First-principles data

We ran r2SCAN+rVV10 on the reaction [C4H11O3P]* + Ru(tmm)(CO)3 → [C4H11O3P]Ru(tmm)(CO)2* + CO (Ru(tmm)(CO)3 = tricarbonyl(trimethylenemethane)ruthenium) at a full inhibitor layer of butylphosphonic acid (bound by BuPO3H2 + OH* → PC4H10O3* + H2O; 3.8 per nm²), less one molecule per cell, on non-crystalline RuO2 skin on Ru(0001) carrying 3.8 OH groups per nm² (native oxide of ruthenium, modelled) (1.57 nm² cell) (remark: an unconfirmed saddle; one patch of a glass that a learned potential made; the reference layer relaxed to a lower form) and found that its Bader atomic charge of the O atom taking part in the reaction, at the transition state is -1.48 e, its Bader atomic charge of the Ru atom taking part in the reaction, at the transition state is 1.00 e and its Bader atomic charge of the C atom taking part in the reaction, at the transition state is 1.17 e.
We ran r2SCAN+rVV10 on the reaction Mo(MeCp)(CO)2(NO) → Mo(MeCp)(CO)(NO)* + CO (Mo(MeCp)(CO)2(NO) = dicarbonyl(methylcyclopentadienyl)(nitrosyl)molybdenum) on amorphous Ta2O5 with 4.7 OH per 100 Å² of surface (1.27 nm² cell) (remark: one patch of a glass that a learned potential made; other bonds change too; the slab has a lower form) and found that its Bader atomic charge of the O atom taking part in the reaction, at the transition state is -1.24 e, its Bader atomic charge of the Mo atom taking part in the reaction, at the transition state is 1.74 e and its Bader atomic charge of the C atom taking part in the reaction, at the transition state is 1.07 e.
When the reaction [C4H7O2]* + Mo(CO)6 → [C4H7O2]Mo(CO)5* + CO at a full inhibitor layer of butanoic acid (bound by nPrCOOH → C4H7O2* + ½ H2; 5.6 per nm²), less one molecule per cell, on bare TiN(100) surface (1.78 nm² cell) is calculated with r2SCAN+rVV10 (remark: an unconfirmed saddle), the Bader atomic charge of the O atom taking part in the reaction, at the transition state is -1.26 e, the Bader atomic charge of the Mo atom taking part in the reaction, at the transition state is 1.44 e and the Bader atomic charge of the C atom taking part in the reaction, at the transition state is 1.00 e.
When the reaction O-[C3H9Si]* + AlHMe2 → O-AlHMe* + [C3H9Si]Me (AlHMe2 = hydridodimethylaluminium) at a full inhibitor layer of (dimethylamino)trimethylsilane (bound by SiMe3(NMe2) + H* → SiC3H9* + C2H7N; 2.8 per nm²), less one molecule per cell, on amorphous SiO2 with 4.1 OH per nm² (1.45 nm² cell) is calculated with r2SCAN+rVV10 (remark: one patch of a glass that a learned potential made; the slab has a lower form), the Bader atomic charge of the O atom taking part in the reaction, at the transition state is -1.72 e, the Bader atomic charge of the Si atom taking part in the reaction, at the transition state is 2.88 e, the Bader atomic charge of the Al atom taking part in the reaction, at the transition state is 2.43 e and the Bader atomic charge of the C atom taking part in the reaction, at the transition state is -0.76 e.
We ran r2SCAN+rVV10 on the reaction Ru(EtCp)* + H2 → RuH(EtCp)* + H* (with that H on an atom that held the fragment) on Cu2O(100) with 5.6 bridging OH per nm² (a model of copper's native oxide), carrying the product of O-H* + Ru(EtCp)(NC4H4) → O-Ru(EtCp)* + pyrrole (1.43 nm² cell) (remark: the precursor's own reaction is doubtful) and found that its Bader atomic charge of the O atom taking part in the reaction, at the transition state is -1.13 e and its Bader atomic charge of the Ru atom taking part in the reaction, at the transition state is 0.62 e.
When the reaction Mo(CO)6 → Mo(CO)5* + CO on GaN(0001), with OH on three in four of the top Ga atoms and H2O on the rest (1.05 nm² cell) is calculated with r2SCAN+rVV10 (remark: the polar slab has an unscreened field; the slab has a lower form), the Bader atomic charge of the O atom taking part in the reaction, at the transition state is -1.28 e, the Bader atomic charge of the Mo atom taking part in the reaction, at the transition state is 1.40 e and the Bader atomic charge of the C atom taking part in the reaction, at the transition state is 1.15 e.
When the reaction C5H13O2Si* + H2 → C5H14O2Si + H* at a full inhibitor layer of trimethoxy(propyl)silane (bound by Si(nPr)(OMe)3 + H* → SiC5H13O2* + CH4O; 2.0 per nm²) on amorphous WO3 with 4.1 OH/nm² (model of the native oxide on W) (1.46 nm² cell) is calculated with r2SCAN+rVV10 (remark: one patch of a glass that a learned potential made; the saddle covers only part of the step), the Bader atomic charge of the O atom taking part in the reaction, at the transition state is -1.36 e and the Bader atomic charge of the Si atom taking part in the reaction, at the transition state is 3.15 e.
We ran r2SCAN+rVV10 on the reaction O-H* + Hf(NMe2)4 → O-Hf(NMe2)3* + HNMe2 (Hf(NMe2)4 = tetrakis(dimethylamido)hafnium) at a full inhibitor layer of aniline (bound by aniline + OH* → C6H6N* + H2O; 3.3 per nm²), less one molecule per cell, on hydroxyl-covered hexagonal La2O3(0001) (OH coverage 10.0 nm⁻²) (1.20 nm² cell) (remark: the slab has a lower form; the surface has many forms, and lower ones may exist) and found that its Bader atomic charge of the O atom taking part in the reaction, at the transition state is -1.35 e, its Bader atomic charge of the H atom taking part in the reaction, at the transition state is 0.52 e, its Bader atomic charge of the Hf atom taking part in the reaction, at the transition state is 2.46 e and its Bader atomic charge of the N atom taking part in the reaction, at the transition state is -1.24 e.
We ran r2SCAN+rVV10 on the reaction O-H* + Hf(NMe2)4 → O-Hf(NMe2)3* + HNMe2 (Hf(NMe2)4 = tetrakis(dimethylamido)hafnium) at a full inhibitor layer of benzoic acid (bound by PhCOOH + OH* → C7H5O2* + H2O; 5.0 per nm²), less one molecule per cell, on amorphous HfO2 with 6.7 OH per 100 Å² of surface (1.19 nm² cell) (remark: a surface atom is drawn up, over an unknown barrier; an unconfirmed saddle; one patch of a glass that a learned potential made; the inhibitors move aside, over an unknown barrier) and found that its Bader atomic charge of the O atom taking part in the reaction, at the transition state is -1.31 e, its Bader atomic charge of the H atom taking part in the reaction, at the transition state is 0.57 e, its Bader atomic charge of the Hf atom taking part in the reaction, at the transition state is 2.47 e and its Bader atomic charge of the N atom taking part in the reaction, at the transition state is -1.26 e.
When the reaction [C6H5O3P]H* + HfCl4 → [C6H5O3P]HfCl3* + HCl at a full inhibitor layer of phenylphosphonic acid (bound by PhPO3H2 → PC6H6O3* + ½ H2; 2.0 per nm²) on bare W(110) surface (1.48 nm² cell) is calculated with r2SCAN+rVV10, the Bader atomic charge of the O atom taking part in the reaction, at the transition state is -1.44 e, the Bader atomic charge of the H atom taking part in the reaction, at the transition state is 0.47 e, the Bader atomic charge of the Hf atom taking part in the reaction, at the transition state is 2.52 e and the Bader atomic charge of the Cl atom taking part in the reaction, at the transition state is -0.51 e.
When the reaction C2F3O* + H2 → C2HF3O + H* at a full inhibitor layer of CF3COOH (bound by CF3COOH → C2OF3* + O* + ½ H2; 3.9 per nm²) on bare Mo(110) surface (1.54 nm² cell) is calculated with r2SCAN+rVV10, the Bader atomic charge of the O atom taking part in the reaction, at the transition state is -1.08 e and the Bader atomic charge of the C atom taking part in the reaction, at the transition state is 0.06 e.
We ran r2SCAN+rVV10 on the reaction O-H* + WF6 → O-WF5* + HF at a full inhibitor layer of (dimethylamino)trimethylsilane (bound by SiMe3(NMe2) + H* → SiC3H9* + C2H7N; 2.7 per nm²) on amorphous Al2O3 with 7.2 OH per nm² (1.11 nm² cell) (remark: one patch of a glass that a learned potential made; the slab has a lower form) and found that its Bader atomic charge of the O atom taking part in the reaction, at the transition state is -1.27 e, its Bader atomic charge of the H atom taking part in the reaction, at the transition state is 0.69 e, its Bader atomic charge of the W atom taking part in the reaction, at the transition state is 3.41 e and its Bader atomic charge of the F atom taking part in the reaction, at the transition state is -0.70 e.